Q: What does BEEF-vdW give for Co5Ge (Cmmm)?
A: The magnetization M is 1.14 Bohr magnetons per atom.

Task: estimate the SCAN result for WAs2 (C2/m) (+2.4% biaxial strain in the (100) plane).
Answer: calculated energy band gap 0.00 eV

Q: What does DFT-LDA give for InAl4BAs6 (Cm)?
A: The cell volume per atom is 21.6 Å^3/atom.

Q: What does DFT (PBEsol) give for ScNbMnFe (P42/mmc, #131) (biaxially strained by +4.5% in the (001) plane, cell otherwise fixed)?
A: The calculated energy band gap is 0.00 eV.

Q: What does PBEsol+DMFT give for BaCuMnS3 (P21/m, #11)?
A: The largest long-lived d-shell local moment in the paramagnetic state is 3.819 Bohr magnetons and the largest unscreened (instantaneous) d-shell local moment is 3.952 Bohr magnetons.

Q: What does PET-OMat-S (machine-learned potential) give for TiNbBi (P4/nmm)?
A: The cell volume per atom is 20.1 Å^3/atom.

Task: estimate the DFT (PBEsol) result for Na2Ga2SeTe3 (Fmm2, #42) (biaxial ε∥ = -2.4%, (010) plane).
Answer: me* 0.21 m_e

Task: estimate the rVV10 result for MnCo2Mg3 (P4/mmm, #123).
Answer: DOS within ~0.2 eV of EF 1.182 states/eV per atom, DOS spin polarization near EF -61.94 % and max. atomic spin moment ms 3.497 Bohr magnetons

Task: estimate the DFT-LDA result for C22H12S2 (P1, #1).
Answer: calculated minimum vertical band gap 1.121 eV

Task: estimate the vdW-DF-C09 result for Zr3S2Te4 (P3m1, #156).
Answer: DOS within ~0.2 eV of EF 0.211 states/eV per atom

Q: What does mBEEF give for Al3BNP3 (Cm, #8) (biaxially strained by +2% in the (010) plane, cell otherwise fixed)?
A: The calculated minimum vertical band gap is 0.471 eV.

Q: What does DFT (PBEsol) give for Na2SrO2 (P-3m1, #164)?
A: The calculated minimum vertical band gap is 2.681 eV.

Task: estimate the r2SCAN meta-GGA result for Ag2Bi2ZrO4Se2 (I4/mmm, #139) (biaxial ε∥ = -0.75%, (001) plane).
Answer: me* 0.25 m_e

Task: estimate the r2SCAN+D3(BJ) result for C8H6N2O2Te4 (P-1, #2) (biaxial ε∥ = +2%, (010) plane).
Answer: unit-cell edge length a 4.271 Å, cell length b 6.768 Å, c-axis length 11.92 Å, D_calc 3.388 g/cm³, mean nearest-neighbour (NN) spacing 1.363 Å and d_min(H–first shell) 1.086 Å

Task: estimate the DFT (PBEsol) result for RbCoF3 (P4/mmm, #123) (remark: doubtful: it relaxed to a cell whose proportions differ from the given one's by over 8%).
Answer: formation energy from the elements -2.14 eV per atom

Q: What does DFT (PBEsol) give for ordered In0.75Al0.25Sb (Pc, #7)?
A: The energy difference ΔE with respect to the I-42m ordered configuration is 2.896 meV atom⁻¹.